Simulation summary

Ag4 Mg1 Ni1 Sr6 in Amm2; r²SCAN, for the best-conducting or the mean polarisation; lowest plasmon energy (best-conducting or mean polarization) 4.58 eV
Hg1 Mg2 Te3 in P3_1, temperature: 900, bands: hse06, carriers: holes, doping: 19; perturbation theory (r²SCAN); high-frequency dielectric constant used as input to AMSET 6.6